First-principles data

With HSE06, we obtain for Na<sub>2</sub>CdSTe [P3m1] ([1-100], [0001] shear strain component = +3.38%) a lowest ω<sub>opt</sub>(Γ) (< 0 if imaginary) of 70.92 cm⁻¹.

With r²SCAN+D3(BJ), we obtain for α-oxygen (O) (at a pressure of 3 GPa) a lowest ω<sub>opt</sub>(Γ) (< 0 if imaginary) of 31.68 cm⁻¹.

With MACE-MPA-0 (machine-learned potential), we obtain for Ta2Ti4C3N3 [P3m1] a lowest ω<sub>opt</sub>(Γ) (< 0 if imaginary) of 70.83 cm⁻¹.

With r2SCAN, we obtain for Ag2GaBSe4 [I-4] a lowest ω<sub>opt</sub>(Γ) (< 0 if imaginary) of 22.05 cm⁻¹, a direction-averaged lattice contribution to the thermal conductivity at 300 K of 0.795 W/m-K, a c-axis κ<sub>lat</sub> at 300 K of 0.662 W/m-K and a lattice thermal conductivity (κ<sub>xx</sub> + κ<sub>yy</sub> + κ<sub>zz</sub>)/3 at 300 K with one isotope per element of 0.800 W/m-K.

With HISS, we obtain for La<sub>2</sub>NiZn [Amm2] a lowest ω<sub>opt</sub>(Γ) (< 0 if imaginary) of 54.50 cm⁻¹.

Calculations on B<sub>2</sub>AsSb [R3m] with r2SCAN yield a lowest ω<sub>opt</sub>(Γ) (< 0 if imaginary) of 85.01 cm⁻¹.

With HSE06, we obtain for Sc<sub>2</sub>InSb [R-3m] a lowest ω<sub>opt</sub>(Γ) (< 0 if imaginary) of 92.96 cm⁻¹.

Calculations on Rb4IrO4 [C2/m] with MACE-MPA-0 (machine-learned potential) yield a lowest ω<sub>opt</sub>(Γ) (< 0 if imaginary) of 69.54 cm⁻¹.